Q: What does r2SCAN give for the N_O-Y_Hf complex in hafnium zirconate (space group Pc) (polar ortho. phase, Hf and Zr (001) planes stacked alternately, O site of coordination number 3, net charge +3, C1 defect symmetry)?
A: The mean distance from N to 2 O neighbours (for the defect's N) is 1.349 Å and the net spin moment is 1 μB.

Q: What does HSE06 at r²SCAN's lattice give for the N_O-Y_Hf complex in orthorhombic hafnium(IV) oxide (space group Pca21) (charge state +2, 3-fold coordinated O site, C1 symmetry)?
A: The mean distance from N to 2 O neighbours (for the defect's N) is 1.446 Å.

Q: What does r2SCAN give for the N_O-Zn_In complex in bixbyite diindium trioxide (C1-symmetric defect with net charge +3)?
A: The mean distance from N to 2 O neighbours (for the defect's N) is 1.345 Å and the net spin moment is 1 μB.

Q: What does r2SCAN give for the N_O defect in cubic magnesium monoxide (space group Fm-3m) (charge state +4, Cs symmetry)?
A: The mean distance from N to 2 O neighbours (for the defect's N) is 1.393 Å and the net spin moment is 1 μB.